Simulation summary

Crystal, Case, Functional, Remark, Result
amorphous InGaZnO4 with a surface OH density of 6.9 nm⁻², "band of the bend of OH bonded to Ga and In (the lower in wavenumber of 2 such; one mode per cell) at the reacting site after the step O-H* + O-Si(SiCl3)Cl2* → (O)2Si(SiCl3)Cl* + HCl (earlier: Si2Cl6 binds at O-H and loses Cl as HCl; SiCl3 = trichlorosilyl), 1.2 nm² cell", r2SCAN+rVV10, "such values missed their lab check in r2SCAN+rVV10; one small patch, and a learned potential made the glass; the product may have lower forms; less sure, as it couples to atoms that were held", wave number (harmonic) 485 cm^-1
AlAs, "silicon-silicon pair (Si_Al–Si_Al), charge 0, Cs symmetry, local vibrational mode: the 3rd highest of 6 found about its light atoms, mostly of atoms other than the defect's Si and Si, in a phonon gap", PBEsol at r2SCAN's lattice, "its lab check passed, but had no case like this; the defect has a further local mode, which wasn't calculated", harmonic frequency calculated in the 64-atom host supercell with one k-point 315 cm^-1